Simulation summary

Within r2SCAN+rVV10, tetragonal Ba17 Cs2 O20 Ti2 (P4mm, tetragonal) is found to have a total magnetic moment per atom of 0.00 μ_B/atom.
Within r2SCAN+U, K2FeAlO4 (Pca21) is found to have a total magnetic moment per atom of 0.00 μ_B/atom.
the rhombohedral In9 O1 Sn7 Te15 (13-41) surface (R3m, rhombohedral) was studied in r2SCAN+rVV10, where its surface energy per unit area equals 0.40 J/m2.
the rhombohedral Bi1 Sn2 Sr1 (0001) surface (R-3m, rhombohedral) was studied in r2SCAN+rVV10, where its E<sub>vac</sub> − E<sub>F</sub> equals 3.45 eV.
Helium in an interstitial position (He<sub>i</sub>) in trigonal C8 Sc3 V6 (P31m, trigonal) was studied in DFT-r2SCAN, where its E<sub>b</sub> of one added He atom equals -1.78 eV, its excess volume of the cell with one added He atom over the pristine cell equals 4.6 Å^3 and its change in total magnetization of the cell upon insertion of one He atom equals 0.00 Bohr magnetons.
MnInF3 (Pm-3m) was studied in r2SCAN+U, where its shear modulus of elasticity equals 26 GPa and its Young's modulus equals 71 GPa.
TaW8 (P-3m1) was studied in DFT-r2SCAN, where its total magnetic moment per atom equals 0.00 μ_B/atom.
Within DFT-HSE06, α-Y2Si2O7 (P-1) is found to have a calculated min. direct gap of 6.73 eV.
rhombohedral As1 Hf4 Ir2 Pd2 Sb1 Sn2 (R3m, rhombohedral) was studied in DFT-r2SCAN, where its average volume per atom equals 20.5 Å³ per atom.
Within DFT-r2SCAN, tetragonal Na1 Nb4 Se2 Ta12 W5 (P4/mmm, tetragonal) is found to have a volumetric mass density of 14.24 g/cm^3, a ΔE vs. competing phases of 40 meV atom⁻¹, an atomization energy per atom of 7.18 eV/atom and an electronic DOS g(E<sub>F</sub>) of 0.81 per eV per atom.
tetragonal Co4 Nb1 Te4 (I4/m, tetragonal) was studied in DFT-r2SCAN, where its average volume per atom equals 20.8 Å³ per atom.
The (20-1) surface of BiNbO5 (Cc) was studied in DFT-r2SCAN (remark: may be polar), where its surface energy per unit area equals 0.82 J/m2.
Within DFT-r2SCAN, orthorhombic La2 N4 Sc1 Zr1 (Imma, orthorhombic) is found to have a ΔE<sub>f</sub> of -1.72 eV/atom.
Within DFT-r2SCAN, hexagonal Cs1 Pt2 Sn1 (P6<sub>3</sub>/mmc, hexagonal) is found to have a volumetric mass density of 8.78 g/cm^3, a ΔE vs. competing phases of 52 meV atom⁻¹, an atomization energy per atom of 4.21 eV/atom and an electronic DOS g(E<sub>F</sub>) of 0.32 per eV per atom.
Within DFT-r2SCAN, interstitial Cu in Mg5Tc2N8 (Pm) is found to have a change in total magnetization of the cell upon insertion of one Cu atom of 0.99 Bohr magnetons.
Within DFT-r2SCAN, tetragonal Eu1 Pd6 Y1 (P4/mmm, tetragonal) (remark: the magnetic order is undecided) is found to have a total magnetic moment per atom of 0.00 μ_B/atom.
the orthorhombic Al1 Gd1 S24 Sc22 Te12 (011) surface (Pmm2, orthorhombic) was studied in r2SCAN+rVV10 (remark: may be polar), where its surface energy per unit area equals 0.69 J/m2.
the rhombohedral C2 Ta1 Ti1 (10-14) surface (R-3m, rhombohedral) was studied in the study of adsorption in HSE06+D4 (starting from r2SCAN's structures), where its adsorption energy of oxygen from HSE06 with the D4 dispersion correction equals 0.56 eV.
AlCrV2O6 (Ibca) was studied in DFT-HSE06, where its total magnetic moment per atom equals 0.00 μ_B/atom.
Within DFT-r2SCAN, NaMg2Nb3WRu (P4/nmm) is found to have an average volume per atom of 19.6 Å³ per atom.
Mn4AlBi4 (I4/m) (element: Cu) was studied in DFT-r2SCAN, where its mean binding energy of copper atoms in the host's interstices equals -0.31 eV, its volume expansion upon Cu insertion equals 17.8 %, its number of Cu atoms inserted per formula unit equals 4 and its energy of the Cu-filled structure relative to competing phases equals 206 meV atom⁻¹.
tetragonal Ga1 Na1 Te2 (I-42d, tetragonal) was studied in DFT-HSE06, where its calculated energy band gap equals 2.31 eV.
InIrS3 (R3m) was studied in optB86b-vdW, where its average volume per atom equals 21.0 Å³ per atom.
orthorhombic ordered Mg<sub>0.8</sub>Zn<sub>0.2</sub>O (Immm, orthorhombic) was studied in DFT-HSE06, where its calculated energy band gap equals 5.18 eV.